First-principles data

* Zr2CrZn (P4/mmm): r²SCAN unscreened plasma energy of the conduction electrons 3.42 eV, minimum Drude plasma frequency over polarization directions 2.55 eV, lowest bulk plasmon energy 16.11 eV, solar absorptance αs (opaque) 45 %, visible light transmittance of a 10 nm film 21 %, spectral width of the indefinite-permittivity range 0.00 eV
* Y3Cu2Zn (P-3m1): r²SCAN unscreened plasma energy of the conduction electrons 4.05 eV, minimum Drude plasma frequency over polarization directions 3.94 eV, lowest bulk plasmon energy 12.23 eV, plasmonic quality factor −ε1/ε2 at 633 nm 0.15, solar absorptance αs (opaque) 43 %, visible light transmittance of a 10 nm film 42 %
* La2NF2 (P-3m1): r2SCAN+rVV10 unscreened plasma energy of the conduction electrons 3.42 eV, minimum Drude plasma frequency over polarization directions 1.37 eV, lowest bulk plasmon energy 1.93 eV, interband threshold energy Eib 0.49 eV, photon-energy span of the clear window above the plasmon 0.57 eV, solar absorptance αs (opaque) 64 %
* MnCoB (Fmmm): r²SCAN unscreened plasma energy of the conduction electrons 3.12 eV, minimum Drude plasma frequency over polarization directions 2.54 eV, lowest bulk plasmon energy 23.44 eV, solar absorptance αs (opaque) 44 %, visible light transmittance of a 10 nm film 21 %, spectral width of the indefinite-permittivity range 0.00 eV
* Cs2CaYbP2 (P-4m2): r2SCAN+rVV10 unscreened plasma energy of the conduction electrons 0.68 eV, minimum Drude plasma frequency over polarization directions 0.49 eV, lowest bulk plasmon energy 6.68 eV, interband threshold energy Eib 0.66 eV, solar absorptance αs (opaque) 78 %, visible light transmittance of a 10 nm film 81 %
* KAuSn3 (I4mm): r²SCAN unscreened plasma energy of the conduction electrons 4.80 eV, minimum Drude plasma frequency over polarization directions 3.11 eV, lowest bulk plasmon energy 11.48 eV, solar absorptance αs (opaque) 41 %, visible light transmittance of a 10 nm film 29 %, spectral width of the indefinite-permittivity range 0.00 eV
* Zr4SnN3 (P63/mmc): r²SCAN unscreened plasma energy of the conduction electrons 4.24 eV, minimum Drude plasma frequency over polarization directions 3.43 eV, lowest bulk plasmon energy 14.88 eV, plasmonic quality factor −ε1/ε2 at 633 nm 0.26, solar absorptance αs (opaque) 36 %, visible light transmittance of a 10 nm film 21 %
* TiNiGa (P-62m): r²SCAN unscreened plasma energy of the conduction electrons 2.26 eV, lowest bulk plasmon energy 15.62 eV, solar absorptance αs (opaque) 43 %, visible light transmittance of a 10 nm film 17 %, ⟨ε2^inter⟩ (800–2500 nm) 29
* Pd15Cu4Au (P4/mmm): r²SCAN unscreened plasma energy of the conduction electrons 6.01 eV, minimum Drude plasma frequency over polarization directions 5.82 eV, plasmonic quality factor −ε1/ε2 at 633 nm 0.70, solar absorptance αs (opaque) 27 %, visible light transmittance of a 10 nm film 24 %, spectral width of the indefinite-permittivity range 0.00 eV
* Mg3Cu8Ga (R3m): r²SCAN unscreened plasma energy of the conduction electrons 6.07 eV, minimum Drude plasma frequency over polarization directions 5.80 eV, lowest bulk plasmon energy 11.98 eV, plasmonic quality factor −ε1/ε2 at 633 nm 0.80, solar absorptance αs (opaque) 22 %, visible light transmittance of a 10 nm film 29 %
* Sr2Rh3PdGe4 (P-4m2): r²SCAN unscreened plasma energy of the conduction electrons 3.87 eV, minimum Drude plasma frequency over polarization directions 2.17 eV, lowest bulk plasmon energy 12.66 eV, plasmonic quality factor −ε1/ε2 at 633 nm 0.91, solar absorptance αs (opaque) 35 %, visible light transmittance of a 10 nm film 42 %
* Au4GeBi5 (C2/m): r2SCAN+rVV10 unscreened plasma energy of the conduction electrons 5.57 eV, minimum Drude plasma frequency over polarization directions 4.71 eV, lowest bulk plasmon energy 10.01 eV, plasmonic quality factor −ε1/ε2 at 633 nm 0.86, solar absorptance αs (opaque) 25 %, visible light transmittance of a 10 nm film 19 %
* Hf5ZrIn6 (Cmmm): r²SCAN unscreened plasma energy of the conduction electrons 5.05 eV, minimum Drude plasma frequency over polarization directions 4.08 eV, lowest bulk plasmon energy 14.14 eV, solar absorptance αs (opaque) 47 %, visible light transmittance of a 10 nm film 27 %, spectral width of the indefinite-permittivity range 0.00 eV
* D03 YMg3 (Fm-3m): r²SCAN unscreened plasma energy of the conduction electrons 4.67 eV, lowest bulk plasmon energy 11.26 eV, plasmonic quality factor −ε1/ε2 at 633 nm 0.13, solar absorptance αs (opaque) 39 %, visible light transmittance of a 10 nm film 24 %, ⟨ε2^inter⟩ (800–2500 nm) 27
* FeSn2 (Fm-3m): r²SCAN unscreened plasma energy of the conduction electrons 3.48 eV, lowest bulk plasmon energy 14.41 eV, solar absorptance αs (opaque) 38 %, visible light transmittance of a 10 nm film 15 %, ⟨ε2^inter⟩ (800–2500 nm) 46
* ScZr2Pd9 (P4/mmm): r²SCAN unscreened plasma energy of the conduction electrons 3.54 eV, minimum Drude plasma frequency over polarization directions 3.36 eV, lowest bulk plasmon energy 9.29 eV, solar absorptance αs (opaque) 45 %, visible light transmittance of a 10 nm film 7 %, spectral width of the indefinite-permittivity range 0.00 eV
* Mg3Ga7 (C2/m): r²SCAN unscreened plasma energy of the conduction electrons 8.26 eV, minimum Drude plasma frequency over polarization directions 7.79 eV, lowest bulk plasmon energy 13.58 eV, plasmonic quality factor −ε1/ε2 at 633 nm 1.7, solar absorptance αs (opaque) 13 %, visible light transmittance of a 10 nm film 10 %
* TiPd8In2 (C2/m): r²SCAN unscreened plasma energy of the conduction electrons 3.35 eV, minimum Drude plasma frequency over polarization directions 3.11 eV, plasmonic quality factor −ε1/ε2 at 633 nm 0.37, solar absorptance αs (opaque) 35 %, visible light transmittance of a 10 nm film 16 %, spectral width of the indefinite-permittivity range 0.00 eV
* V2MnAl (Immm): r²SCAN unscreened plasma energy of the conduction electrons 3.27 eV, minimum Drude plasma frequency over polarization directions 1.97 eV, lowest bulk plasmon energy 16.80 eV, solar absorptance αs (opaque) 45 %, visible light transmittance of a 10 nm film 15 %, spectral width of the indefinite-permittivity range 0.00 eV
* Ta2WZn (P4/mmm): r²SCAN unscreened plasma energy of the conduction electrons 3.26 eV, lowest bulk plasmon energy 21.71 eV, solar absorptance αs (opaque) 43 %, visible light transmittance of a 10 nm film 18 %, spectral width of the indefinite-permittivity range 0.00 eV, ⟨ε2^inter⟩ (800–2500 nm) 35
* Zr6Ru5Cu (Immm): r²SCAN unscreened plasma energy of the conduction electrons 3.45 eV, minimum Drude plasma frequency over polarization directions 3.15 eV, lowest bulk plasmon energy 12.68 eV, solar absorptance αs (opaque) 44 %, visible light transmittance of a 10 nm film 25 %, spectral width of the indefinite-permittivity range 0.00 eV
* Mo2As3P (Cm): r²SCAN unscreened plasma energy of the conduction electrons 2.60 eV, minimum Drude plasma frequency over polarization directions 1.81 eV, lowest bulk plasmon energy 22.27 eV, solar absorptance αs (opaque) 53 %, visible light transmittance of a 10 nm film 24 %, spectral width of the indefinite-permittivity range 0.00 eV
* TiVMoCo (P4mm): r²SCAN unscreened plasma energy of the conduction electrons 3.50 eV, minimum Drude plasma frequency over polarization directions 2.77 eV, lowest bulk plasmon energy 12.60 eV, plasmonic quality factor −ε1/ε2 at 633 nm 0.10, solar absorptance αs (opaque) 37 %, visible light transmittance of a 10 nm film 14 %
* V4MoFe (P4/mmm): r²SCAN unscreened plasma energy of the conduction electrons 4.59 eV, minimum Drude plasma frequency over polarization directions 2.89 eV, lowest bulk plasmon energy 12.14 eV, plasmonic quality factor −ε1/ε2 at 633 nm 0.06, solar absorptance αs (opaque) 35 %, visible light transmittance of a 10 nm film 15 %
* W4SiB (P4/mcc): r²SCAN unscreened plasma energy of the conduction electrons 5.28 eV, minimum Drude plasma frequency over polarization directions 4.32 eV, solar absorptance αs (opaque) 39 %, visible light transmittance of a 10 nm film 19 %, spectral width of the indefinite-permittivity range 0.00 eV, ⟨ε2^inter⟩ (800–2500 nm) 39
* Ru2CuZn (P4mm): r²SCAN unscreened plasma energy of the conduction electrons 4.83 eV, minimum Drude plasma frequency over polarization directions 3.05 eV, lowest bulk plasmon energy 12.83 eV, solar absorptance αs (opaque) 35 %, visible light transmittance of a 10 nm film 10 %, spectral width of the indefinite-permittivity range 0.00 eV
* Sr3Pd3Zn2 (Cmcm): r²SCAN unscreened plasma energy of the conduction electrons 3.26 eV, minimum Drude plasma frequency over polarization directions 2.55 eV, lowest bulk plasmon energy 6.80 eV, plasmonic quality factor −ε1/ε2 at 633 nm 0.43, solar absorptance αs (opaque) 40 %, visible light transmittance of a 10 nm film 37 %
* Fe2Pt3Au (P4/mmm): r²SCAN unscreened plasma energy of the conduction electrons 6.71 eV, minimum Drude plasma frequency over polarization directions 5.80 eV, lowest bulk plasmon energy 22.33 eV, plasmonic quality factor −ε1/ε2 at 633 nm 0.25, solar absorptance αs (opaque) 33 %, visible light transmittance of a 10 nm film 18 %
* ZrAgGaAl (Pmmm): r²SCAN unscreened plasma energy of the conduction electrons 4.92 eV, minimum Drude plasma frequency over polarization directions 4.38 eV, lowest bulk plasmon energy 14.52 eV, solar absorptance αs (opaque) 46 %, visible light transmittance of a 10 nm film 24 %, spectral width of the indefinite-permittivity range 0.00 eV
* Gd2Ir2Cu (Immm): r²SCAN unscreened plasma energy of the conduction electrons 3.92 eV, minimum Drude plasma frequency over polarization directions 3.81 eV, lowest bulk plasmon energy 13.05 eV, solar absorptance αs (opaque) 46 %, visible light transmittance of a 10 nm film 27 %, spectral width of the indefinite-permittivity range 0.00 eV
* Y2CoPtSi4 (Amm2): r²SCAN unscreened plasma energy of the conduction electrons 4.67 eV, minimum Drude plasma frequency over polarization directions 2.69 eV, lowest bulk plasmon energy 17.34 eV, solar absorptance αs (opaque) 44 %, visible light transmittance of a 10 nm film 30 %, spectral width of the indefinite-permittivity range 0.00 eV
* SrAuIn2 (P21/m): r²SCAN unscreened plasma energy of the conduction electrons 3.60 eV, minimum Drude plasma frequency over polarization directions 2.75 eV, lowest bulk plasmon energy 10.53 eV, plasmonic quality factor −ε1/ε2 at 633 nm 0.12, solar absorptance αs (opaque) 39 %, visible light transmittance of a 10 nm film 20 %